{"formula": "MnTiO3", "sg": "R3c", "xc": "r2SCANh", "band gap calculated with the r2SCANh hybrid functional [eV]": 2.67, "r²SCANh direct–fundamental gap difference [eV]": 0.02}
{"formula": "zircon-type yttrium chromate(V)", "xc": "r2SCANh", "band gap calculated with the r2SCANh hybrid functional [eV]": 1.29, "r²SCANh direct–fundamental gap difference [eV]": 0.28}
{"formula": "VI2", "sg": "Pbcn", "xc": "r2SCANh", "band gap calculated with the r2SCANh hybrid functional [eV]": 2.80, "r²SCANh direct–fundamental gap difference [eV]": 0.06}
{"formula": "chalcopyrite copper iron disulfide", "experiment": "band gap = 0.53 eV (chalcopyrite)", "xc": "r2SCANh", "band gap calculated with the r2SCANh hybrid functional [eV]": 1.31, "r²SCANh direct–fundamental gap difference [eV]": 0.17}